Calculated properties

1. In₃SbS₆ [P2₁/m]: r2SCAN band gap E_g neglecting spin-orbit coupling (r2SCAN) 1.87 eV
2. Tl2SeBr6 [I4/m]: r2SCAN band gap E_g neglecting spin-orbit coupling (r2SCAN) 1.85 eV
3. ScInS3 [P21/m]: r2SCAN band gap E_g neglecting spin-orbit coupling (r2SCAN) 2.05 eV
4. TeSe2 [R-3m]: r2SCAN band gap E_g neglecting spin-orbit coupling (r2SCAN) 0.25 eV
5. K₂UO₄ [Pbam]: r2SCAN band gap E_g neglecting spin-orbit coupling (r2SCAN) 2.27 eV
6. AuAsOSe [P2₁]: r2SCAN band gap E_g neglecting spin-orbit coupling (r2SCAN) 1.98 eV
7. C₁₂H₁₃F₃N₂O₅ [P1]: r2SCAN band gap E_g neglecting spin-orbit coupling (r2SCAN) 2.62 eV
8. CsKS₃ [Cmc2₁]: r2SCAN band gap E_g neglecting spin-orbit coupling (r2SCAN) 1.72 eV
9. CuGaAl₄Se₈ [P4̄2m]: r2SCAN band gap E_g neglecting spin-orbit coupling (r2SCAN) 1.29 eV
10. Tl5SbO5 [Cmc21]: r2SCAN band gap E_g neglecting spin-orbit coupling (r2SCAN) 1.70 eV
11. Ag₅BiS₄ [Immm]: r2SCAN band gap E_g neglecting spin-orbit coupling (r2SCAN) 0.59 eV
12. Ba2AsBr [R-3m]: r2SCAN band gap E_g neglecting spin-orbit coupling (r2SCAN) 1.39 eV
13. BaSn(PO₄)₂ [P3̄]: r2SCAN band gap E_g neglecting spin-orbit coupling (r2SCAN) 4.81 eV [experiment: BaSn(PO4)2 (C2/m): optical gap 3.65 eV (UV absorption edge, UV-Vis absorption)]
14. K₃Tl₄InBr₈ [R3̄m]: r2SCAN band gap E_g neglecting spin-orbit coupling (r2SCAN) 2.31 eV
15. C9H19AlN2 [Pmmn]: r2SCAN band gap E_g neglecting spin-orbit coupling (r2SCAN) 2.51 eV
16. Na₂SrThF₈ [I4̄m2]: r2SCAN band gap E_g neglecting spin-orbit coupling (r2SCAN) 7.61 eV